Q: What does HSE06 give for trigonal Pb4CdSnSe6 in #164?
A: The density ρ is 7.614 g/cm³, the mean nearest-neighbor separation is 3.010 Å, the lattice parameter a is 4.289 Å, the lattice parameter c is 21.00 Å and the avg. NN distance at the Se site (6 neighbors) is 3.034 Å.

Task: estimate the r2SCAN result for Ta2Nb2AsBi3 in Pmm2.
Answer: density ρ 11.99 g/cm³, mean nearest-neighbor separation 2.776 Å, lattice parameter a 3.681 Å, lattice parameter b 3.724 Å, lattice parameter c 12.62 Å and avg. NN distance at the Bi site (6 neighbors) 2.857 Å

Task: estimate the r2SCAN result for hexagonal YZrPt4Al2 in #187.
Answer: density ρ 11.75 g/cm³, mean nearest-neighbor separation 2.661 Å, lattice parameter a 4.287 Å, lattice parameter c 9.005 Å and avg. NN distance at the Zr site (14 neighbors) 3.058 Å

Q: What does r2SCAN give for cubic ScAgIn2 in #225?
A: The density ρ is 7.501 g/cm³, the mean nearest-neighbor separation is 3.018 Å, the lattice parameter a is 6.970 Å and the avg. NN distance at the In site (8 neighbors) is 3.018 Å.